r2SCAN predicts that Ti3CoIr2Al6 [Cmmm] has a lattice constant a of 4.072 Å, a lattice constant b of 12.21 Å, a lattice constant c of 6.993 Å, a density of 7.152 g/cm³, a mean distance to the nearest neighbour of 2.590 Å and a mean distance from Ti to its 12 nearest neighbours of 2.852 Å.